First-principles data

At the RPBE//rev-vdW-DF2 level, the reaction Ir(C2H4)2(acac)* → Ir(C2H4)2* + acac* on Ir(111) precovered with 7.4 O per nm² (1.61 nm² cell, acac: acetylacetonate) shows an energy of the activated complex relative to the reactant in the gas phase of 2.30 eV and a change in apparent activation energy relative to the clean surface, both measured from the gas phase of 1.66 eV.
According to RPBE//r2SCAN+rVV10, the reaction O-H* + (O)2HfCl2* → (O)3HfCl* + HCl (later ligand exchange; following O-H* + HfCl4 → O-HfCl3* + HCl and then O-H* + O-HfCl3* → (O)2HfCl2* + HCl; the grafted Hf is bonded to two O and one OH of the surface) on hydroxylated α-Al₂O₃(0001) with 15.3 bridging OH/nm² (1.37 nm² simulation cell) (remark: r2SCAN+rVV10 missed its lab check on barriers; a lower path may exist; may be largely strain; the path ends above the lowest product, and the step's own rise may be far lower; the saddle may be that of another motion) has an overall kinetic barrier for reaction and desorption (largest cumulative climb between any state and a later one) of 1.66 eV.
At the r2SCAN+rVV10 level, CoSi₂(111) with Si–Co–Si trilayer termination and 0.9 O atoms nm⁻² adsorbed on the initially clean surface (in-plane supercell area: 1.10 nm2) shows a N_broken (back bonds, per cell) of 0.
At the DFT-LDA level, rock salt AlN with Sr on 8.33% of the cation sites and Hf on 8.33% of the cation sites (stress-free, one quasi-random Al40Sr4Hf4N48 cell) (remark: not checked against measurements) shows a cell parameter a of 4.197 Å.
According to harmonic transition-state theory on optB88-vdW//rev-vdW-DF2, the reaction AlH3(N(CH3)3)* → AlH2(N(CH3)3)* + H* on Al/Sc-terminated Al3Sc(111) precovered with 2.5 Me-amd per nm² (2.03 nm² cell, Me-amd: N,N'-dimethylacetamidinate) (remark: the same calculation in rev-vdW-DF2 missed its lab check on clean surfaces' barriers; the layer rearranges into a higher form than its reference, and a lower one may exist; may be too fast, as any rise to the separated fragments isn't counted) has a log₁₀ of the reaction probability per gas-surface collision at 300 °C, without blocking by the layer of 0.0.
According to RPBE on r2SCAN geometries, Re diffusion by exchange with a vacancy in tungsten disilicide (I4/mmm, tetragonal) (at a W lattice site with a paired W vacancy, rich limits bounded by the pure elements or by spontaneously forming vacancies, no competing compounds included) (remark: the same calculation in r2SCAN missed its lab check; may not be converged with the cell's size; a structure wasn't relaxed in its final electronic state; an upper bound; diffusion in real samples may be far faster) has an activation energy for diffusion including vacancy formation in the tungsten-rich limit of 9.25 eV and an activation energy for diffusion including vacancy formation in the silicon-rich limit of 8.34 eV.
According to LAK on r2SCAN geometries, a Zn atom (bonded to 4 O; 3.96 Å from the defect) at an O vacancy (charge +2; the missing O was bonded to 1 In and 3 Zn; nearest metals Zn at 1.8 Å, Zn at 2.0 Å, Zn at 2.2 Å, In at 2.4 Å and Ga at 3.5 Å) in amorphous In-Ga-Zn-O (In:Ga:Zn = 1:1:4) (remark: such values missed their lab check; a learned potential made the glass) has a ⁶⁷Zn quadrupole coupling constant (C_Q) of -18.0 MHz.
At the GGA-PBEsol level, the band of the Hf-O stretch of OH bonded to Hf (mixed with the motion of the slab's own bonds; the higher in wavenumber of 2 such; one mode per cell) at the reacting site before the step O-Hf(C5H5)(OH)2* + H2O → O-Hf(OH)3* + CpH (earlier: HfCp(NMe2)3 binds at O-H and loses NMe2 as HNMe2, then H2O replaces the grafted group's NMe2 with OH, releasing HNMe2 (twice)) on α-cristobalite SiO2(101) with 4.9 single silanols per nm² (1.6 nm² cell) shows a mean length of the bonds involved in the stretch of 1.943 Å.
According to rev-vdW-DF2, the dissociation of adsorbed MoF₆ into adsorbed MoF₅ and F on the H-covered, Si-terminated Mo₃Si(110) surface (14.8 H nm⁻²) (periodic surface cell of 1.35 square nanometres) (remark: this method missed its lab check on clean surfaces' barriers) has a barrier height from the adsorbed reactant to the transition state of 0.35 eV.
According to DD-r2SCAN, Zn on In's site in bixbyite In2O3 (Ia-3) (on the In site with 6 O neighbours at a mean 2.19 Å, net spin 2 μB at charge +1 and 1 μB at charge 0) (remark: the same atoms are lower as another defect; such barriers missed their lab check, and real ones can be far lower) has a Marcus barrier for electron capture in charge state +1 of 0.45 eV.
At the GGA-PBEsol level, zirconium atoms randomly occupying aluminum lattice sites in ruthenium aluminide (Pm-3m, cubic) (defect-to-lattice-site ratio 2.8:100, corresponding to 6% of the aluminum positions) shows a D_calc of 8.14 g/cm3 and a volume dilatation referred to a perfect lattice of as many sites (uncertain by no less than 0.5 percentage points) of 1.8 %.
At the r²SCAN level, KTO (Pm-3m, cubic) (cubic perovskite, uniaxial tension along [111], lateral stresses relaxed) (remark: run without spin, though a magnetic state lies lower at the highest stress; past the first instability in r2SCAN) shows an interatomic distance of the most elongated K-O neighbor pair at 15% strain in tension of 3.080 Å, an interatomic distance of the most elongated K-O neighbor pair at 17.5% strain in tension of 3.126 Å, an interatomic distance of the most elongated K-O neighbor pair at 20% strain in tension of 3.173 Å, an interatomic distance of the most elongated K-O neighbor pair at 22.5% strain in tension of 3.220 Å, an interatomic distance of the most elongated K-O neighbor pair at 25% strain in tension of 3.268 Å and an interatomic distance of the most elongated K-O neighbor pair at 27.5% strain in tension of 3.317 Å.
According to optB86b-vdW on r2SCAN geometries, solute Sb atoms in zirconium carbide (Fm-3m, cubic) (element-rich limits at μi = μi(pure element) or where a vacancy formation energy reaches zero, other compounds neglected) (remark: the same calculation in r2SCAN missed its lab check; this route is in doubt) has a Q (V_Zr mechanism, equilibrium, Zr-rich, from the most stable site) of 12.12 eV and a C-rich equilibrium activation enthalpy of diffusion via V_Zr, with its most stable site as the zero of energy of 9.05 eV.
At the r²SCAN level, oxygen vacancy near the a-HfO₂/a-Al₂O₃ interface (a-HfO₂ side of interface 1, d = 0.9 Å) (remark: one site in one model; the defect moves or rebonds away from this site; a lower structure may be missing; the same calculation in HSE06 missed its lab check) shows a +2/0 trap level above the valence band edge of amorphous HfO₂ of 3.28 eV.
According to r²SCAN, substitutionally Cl-doped Zn₂SnO₄ (P₄₁₂₂) (3.12% of O sites, 1.5×10²¹ cm⁻³) (neutral dopants in a periodic supercell, site with 3 Zn and 1 Sn neighbours, lattice fixed at the undoped host's r2SCAN values, site symmetry 1, without spin-orbit coupling) (remark: not checked against measurements) has an energy shift upon doping of the lowest component of the split valence band maximum of -0.140 eV, a SW of the lowest VBM sublevel of 18 %, an Ev(doped) − Ev(undoped) for the second-lowest sublevel of the split edge of -0.059 eV, a share of the valence-band-edge spectral weight in the second-lowest split level of 39 %, a change on doping of the energy of the third-lowest level split off the valence band edge of 0.018 eV and a spectral weight of level 3 (third-lowest in energy) of the split valence band edge of 33 %.
At the optB88-vdW//rev-vdW-DF2 level, the SiH₄* + I* → SiH₃* + HI* reaction on the tetragonal polymorph of MoSi₂, (110) surface, Mo/Si-terminated (remark: not checked against measurements) shows a ΔE_rxn (species adsorbed separately) of 1.21 eV.